DFT results

According to RPBE on rescaled r2SCAN geometries, an isolated 1.78 nm thick (112̄0) slab of hexagonal Os in P6₃/mmc (13 atomic layers) (remark: the relaxation wasn't fully converged; functionals differ widely on its moments) has a largest atomic magnetic moment of 0.18 μB, a lowest atomic magnetic moment (negative if opposed to the largest) of 0.00 μB and a net sum of the atomic magnetic moments (per 26-atom cell) of 0.84 μB.

According to DFT-PBEsol, brittle cleavage along a (0001) sheet of Al solutes occupying Co lattice sites in hexagonal Co in P6₃/mmc (4.78 Al per nm² or 1 per 4 primitive cells of the plane, neutral cell, cut between atomic planes 1.98 Å apart) has a largest atomic magnetic moment (at a rigid opening of 0.25 Å) of 1.68 μB, a largest atomic magnetic moment (at a rigid opening of 0.45 Å) of 1.73 μB, a largest atomic magnetic moment (at a rigid opening of 0.54 Å) of 1.74 μB, a largest atomic magnetic moment (at a rigid opening of 0.65 Å) of 1.75 μB, a largest atomic magnetic moment (at a rigid opening of 0.9 Å) of 1.76 μB and a largest atomic magnetic moment (at a rigid opening of 1.4 Å) of 1.78 μB.